When randomly placed Mg atoms on Ir sites in Ir in Fm-3m (2.9 per 100 lattice sites) is calculated with PBEsol, the root-mean-square displacement of the atoms from their lattice sites is 0.02 Å and the largest principal strain against the perfect crystal at equal volume (in any cell, uncertain by up to 2 points) is 0.1 %. When anti-site disordering in ruthenium aluminide (RuAl) in Pm-3m, no. 221 (degree of long-range order 0.91 on a scale from 0 (random) to 1 (ordered), ferromagnetic initial guess) is calculated with PBEsol, the root-mean-square displacement of the atoms from their lattice sites is 0.08 Å and the largest principal strain against the perfect crystal at equal volume (in any cell, uncertain by up to 2 points) is 0.3 %. When palladium atoms randomly occupying copper lattice sites in copper dialuminide (CuAl2) in I4/mcm, no. 140 (defect-to-lattice-site ratio 11.9:100, corresponding to 36% of the copper positions) is calculated with PBEsol, the root-mean-square displacement of the atoms from their lattice sites is 0.06 Å and the largest principal strain against the perfect crystal at equal volume (in any cell, uncertain by up to 2 points) is 1.3 %. When randomly placed Ru atoms on Ta sites in Ta in Im-3m (3.0 per 100 lattice sites) is calculated with PBEsol, the root-mean-square displacement of the atoms from their lattice sites is 0.03 Å and the largest principal strain against the perfect crystal at equal volume (in any cell, uncertain by up to 2 points) is 0.3 %. We ran PBEsol on randomly placed Al atoms on Si sites in TiSi2 in Fddd (6.2 per 100 lattice sites, or 9% of the Si sites) and found that its root-mean-square displacement of the atoms from their lattice sites is 0.05 Å and its largest principal strain against the perfect crystal at equal volume (in any cell, uncertain by up to 2 points) is 0.2 %. We ran PBEsol on zinc atoms randomly occupying cobalt lattice sites in cobalt disilicide (CoSi2) in Fm-3m, no. 225 (defect-to-lattice-site ratio 5.8:100, corresponding to 17% of the cobalt positions) and found that its root-mean-square displacement of the atoms from their lattice sites is 0.10 Å and its largest principal strain against the perfect crystal at equal volume (in any cell, uncertain by up to 2 points) is 0.4 %. We ran PBEsol on nickel atoms randomly occupying ruthenium lattice sites in ruthenium (Ru) in P63/mmc, no. 194 (N_defects/N_sites = 3.1/100) and found that its root-mean-square displacement of the atoms from their lattice sites is 0.01 Å and its largest principal strain against the perfect crystal at equal volume (in any cell, uncertain by up to 2 points) is 0.1 %. When nickel atoms randomly occupying rhodium lattice sites in rhodium aluminide (RhAl) in Pm-3m, no. 221 (defect-to-lattice-site ratio 11.8:100, corresponding to 24% of the rhodium positions) is calculated with PBEsol, the root-mean-square displacement of the atoms from their lattice sites is 0.04 Å and the largest principal strain against the perfect crystal at equal volume (in any cell, uncertain by up to 2 points) is 0.3 %. When randomly placed Pt atoms on Cu sites in Cu in Fm-3m (2.9 per 100 lattice sites) is calculated with PBEsol, the root-mean-square displacement of the atoms from their lattice sites is 0.03 Å and the largest principal strain against the perfect crystal at equal volume (in any cell, uncertain by up to 2 points) is 1.6 %. We ran PBEsol on randomly located oxygen interstitial defects (O_i) in cobalt monosilicide (CoSi) in P213, no. 198 (6.2 per 100 host sites, ferromagnetic initial configuration) and found that its root-mean-square displacement of the atoms from their lattice sites is 0.19 Å, its largest principal strain against the perfect crystal at equal volume (in any cell, uncertain by up to 2 points) is 0.9 %, its mean number of Si neighbors of an interstitial is 2 and its mean number of Co neighbors of an interstitial is 2. When platinum atoms randomly occupying tungsten lattice sites in tungsten (W) in Im-3m, no. 229 (N_defects/N_sites = 3.0/100) is calculated with PBEsol, the root-mean-square displacement of the atoms from their lattice sites is 0.03 Å and the largest principal strain against the perfect crystal at equal volume (in any cell, uncertain by up to 2 points) is 0.1 %. When yttrium atoms randomly occupying aluminum lattice sites in Al3Y in P63/mmc, no. 194 (defect-to-lattice-site ratio 6.2:100, corresponding to 8% of the aluminum positions) is calculated with PBEsol, the root-mean-square displacement of the atoms from their lattice sites is 0.16 Å and the largest principal strain against the perfect crystal at equal volume (in any cell, uncertain by up to 2 points) is 1.7 %.